{"compound": "cubic calcium platinum sulfide (CaPt3S4)", "space_group": "Pm-3n", "method": "DFT-HSE06", "calculated smallest direct band-gap energy E_g,dir [eV]": 0.44}
{"compound": "monoclinic Mn7SiO16", "space_group": "P2/c", "method": "r²SCAN+U", "shear modulus [GPa]": 152.8, "elastic modulus [GPa]": 378}
{"compound": "orthorhombic lead mercury sulfide (Pb4HgS5)", "space_group": "Amm2", "method": "r²SCAN+rVV10", "heat of formation [eV atom⁻¹]": -0.56}
{"compound": "Co3Rh5", "space_group": "P4/mmm", "method": "DFT-r2SCAN", "heat of formation [eV atom⁻¹]": 0.03}
{"compound": "AgF2", "space_group": "P42/mnm", "method": "DFT-r2SCAN", "crystal density [g cm⁻³]": 5.55, "energy above the convex hull of competing phases [meV/atom]": 40, "cohesive energy E_c [eV atom⁻¹]": 2.83, "lab value": "AgF2 (orthorhombic, Pbca): density = 5.942 g/cm³"}
{"compound": "monoclinic potassium praseodymium iodide (KPrI6)", "space_group": "P2/m", "method": "r²SCAN+rVV10", "crystal density [g cm⁻³]": 4.34}
{"compound": "monoclinic Ca2TiGeO6", "space_group": "C2/m", "method": "DFT-HSE06", "mean atomic volume [Å^3/atom]": 10.7}
{"compound": "tetragonal uranium cobalt boride (UCo4B4)", "space_group": "P4_2/nmc", "method": "DFT-r2SCAN", "crystal density [g cm⁻³]": 9.76, "energy above the convex hull of competing phases [meV/atom]": 17, "cohesive energy E_c [eV atom⁻¹]": 5.80, "DOS at the Fermi level [per eV per atom]": 0.52, "lab value": "density = 9.39 g/cm³ (CeCo4B4 type, X-ray diffraction)"}
{"compound": "Co3OF5", "space_group": "P21/m", "method": "DFT-r2SCAN", "max. atomic moment [μB]": 2.71, "saturation magnetic polarisation J_s [T]": 0.00, "energy gain of the FM state over the most stable alternative spin configuration [meV per magnetic atom]": -31}
{"compound": "rhombohedral BiBO3", "space_group": "R-3c", "method": "DFT-r2SCAN", "heat of formation [eV atom⁻¹]": -1.97}
{"compound": "rhombohedral lead nickel fluoride (PbNi2F6)", "space_group": "R32", "method": "DFT-r2SCAN", "max. atomic moment [μB]": 1.68, "saturation magnetic polarisation J_s [T]": 0.00, "energy gain of the FM state over the most stable alternative spin configuration [meV per magnetic atom]": -99}
{"compound": "trigonal Mg3Bi2", "method": "DFT-PBE", "heat of formation [eV atom⁻¹]": -0.23, "lab value": "formation enthalpy = -36.5 kcal/mol"}
{"compound": "trigonal silver vanadium sulfide (AgV3S6)", "space_group": "P31m", "method": "DFT-PBEsol", "remark": "the magnetic order is undecided", "net magnetic moment μ [μB/atom]": 0.00}
{"compound": "monoclinic nickel zirconium sulfide (Ni3Zr4S8)", "space_group": "Cm", "method": "DFT-r2SCAN", "crystal density [g cm⁻³]": 4.88, "energy above the convex hull of competing phases [meV/atom]": -2, "cohesive energy E_c [eV atom⁻¹]": 5.49}
{"compound": "La2MgHfO6", "space_group": "P21/c", "method": "DFT-r2SCAN", "bulk modulus B [GPa]": 151}
{"compound": "orthorhombic CoTeO3", "space_group": "Pnma", "system": "u: 5.6, j: 0.61, kelvin: 600", "method": "PBEsol+DMFT on the frontier bands at 600 K with U = 5.6 eV and J = 0.61 eV, paramagnetic", "band gap in the paramagnetic state (frontier-band DMFT) [eV]": 2.9, "long-lived local moment along one axis from paramagnetic DMFT on the frontier bands [μB]": 3, "instantaneous local magnetic moment along one axis from DMFT on the frontier bands [μB]": 2.99}